Calculated properties

DFT (PBEsol) gives hexagonal Cr3Hf2Ir (space group P63/mmc) an electronic DOS in a window of about ±0.4 eV centered on the Fermi energy of 0.932 states/eV per atom.

hybrid DFT (HSE06) predicts that HfZrInAl (space group P4mm) has an electronic DOS in a window of about ±0.4 eV centered on the Fermi energy of 0.532 states/eV per atom.

DFT (r2SCAN) predicts that a neutral Se interstitial in La6SnP2Se3 (space group P-1) (36-atom cell) has an electronic DOS in a window of about ±0.4 eV centered on the Fermi energy of 0.356 states/eV per atom.

hybrid DFT (HSE06) predicts that triclinic Pt7Sc4Zn (space group P1) (two solute atoms near each other) has an electronic DOS in a window of about ±0.4 eV centered on the Fermi energy of 0.243 states/eV per atom.

WC predicts that a neutral Sn vacancy (site 2 of 4) in Sn4GeSi9 (space group Cm) (42-atom cell) has an electronic DOS in a window of about ±0.4 eV centered on the Fermi energy of 0.178 states/eV per atom.

DFT (PBEsol) predicts that a calcium atom occupying a barium lattice site (Ca_Ba) (site 1 of 2) in rhombohedral Ba4La3Te8Y (space group R-3m) (1 out of 8) has an electronic DOS in a window of about ±0.4 eV centered on the Fermi energy of 0.510 states/eV per atom.

hybrid DFT (HSE06) predicts that a silver atom occupying a molybdenum lattice site (Ag_Mo) (site 2 of 3) in trigonal C7Mo3Nb2W2 (space group P3m1) (Ag doping level: 11.1%) has an electronic DOS in a window of about ±0.4 eV centered on the Fermi energy of 0.263 states/eV per atom.

HISS gives a neutral B-on-Si antisite in T2-Ta5B2Si (space group I4/mcm) (32-atom cell) an electronic DOS in a window of about ±0.4 eV centered on the Fermi energy of 0.275 states/eV per atom.

r2SCAN+D3(BJ)-ATM predicts that tetragonal TaW8 (space group I4/mmm) (remark: doubtful) has an electronic DOS in a window of about ±0.4 eV centered on the Fermi energy of 0.414 states/eV per atom.

DFT (PBEsol) predicts that a hafnium atom occupying a sodium lattice site (Hf_Na) (next to 8 Na) in cubic Li3Na5 (space group Im-3m) (1 out of 20) has an electronic DOS in a window of about ±0.4 eV centered on the Fermi energy of 0.571 states/eV per atom.

r2SCAN-L gives Si substituting for As in Pd3As (space group P1) (1 in 8) an electronic DOS in a window of about ±0.4 eV centered on the Fermi energy of 0.450 states/eV per atom.

hybrid DFT (HSE06) gives neutral aluminum on the molybdenum site (Al_Mo) in tetragonal Al5MoNbTi (space group P4/mmm) (calculated in a cell of 32 atoms) an electronic DOS in a window of about ±0.4 eV centered on the Fermi energy of 0.343 states/eV per atom.

rVV10 predicts that monoclinic Hf2STe3 (space group Pm) has an electronic DOS in a window of about ±0.4 eV centered on the Fermi energy of 0.228 states/eV per atom.

DFT (r2SCAN) gives a neutral S vacancy in Y8PSe4S3 (space group R-3m) (32-atom cell) an electronic DOS in a window of about ±0.4 eV centered on the Fermi energy of 0.406 states/eV per atom.

rev-vdW-DF2 predicts that a neutral sulfur vacancy (V_S) in trigonal Hf3SSe3Te2 (space group P3m1) (calculated in a cell of 36 atoms) has an electronic DOS in a window of about ±0.4 eV centered on the Fermi energy of 0.318 states/eV per atom.

WC gives neutral gold on the indium site (Au_In) in hexagonal Au3Cu2In3Pd (space group P-62m) (calculated in a cell of 27 atoms) an electronic DOS in a window of about ±0.4 eV centered on the Fermi energy of 0.335 states/eV per atom.